First-principles data

| Compound | Symmetry | Case | Theory | Result |
|---|---|---|---|---|
| HfCoSi | No. 44 | with -0.75% equibiaxial strain parallel to (110) in the ordered crystal's frame | DFT (PBEsol) | lattice constant a 4.013 Å; lattice constant b 4.078 Å; lattice constant c 5.675 Å |
| CdGe$_{2}$I$_{6}$ | No. 164 | Sb$_{\mathrm{Ge}}$ center, 1 out of 8 | rev-vdW-DF2 | lattice constant a 4.278 Å; lattice constant c 20.64 Å; mean distance from the doped site to its 6 nearest neighbours 3.129 Å; change in volume per atom 1.212 % |
| Ge$_{6}$S$_{3}$Se$_{2}$Te | No. 156 | - | DFT (PBEsol) | lattice constant a 3.884 Å; lattice constant c 19.39 Å |
| ordered Si$_{0.5}$Ge$_{0.25}$Sn$_{0.25}$ | No. 156 | Bi$_{\mathrm{Sn}}$ center (next to 3 Ge and 1 Si), dopant: Bi, 12.5% | DFT (r2SCAN) | lattice constant a 4.088 Å; lattice constant c 13.46 Å; mean distance from the doped site to its 4 nearest neighbours 2.687 Å; change in volume per atom 0.720 % |